Calculated properties

When Hf3TiN4 (Cmmm, No. 65) is calculated with HISS, the volume is 11.0 Å³ per atom.
When cuprite Cu2O (under 2 GPa) is calculated with HISS, the calculated band gap is 2.84 eV. When Cu2O (Pn-3m) at ambient pressure is measured, the band gap is 2.1 eV (298 K).
We ran SevenNet-l3i5 (machine-learned potential) on CaPdAg4 (F-43m, No. 216) and found that its lowest optical phonon at the zone centre (negative if imaginary) is 10.69 cm⁻¹.
When Al4N2PSb (Cm, No. 8) is calculated with DFT-PBEsol, the formation energy is -0.44 eV per atom.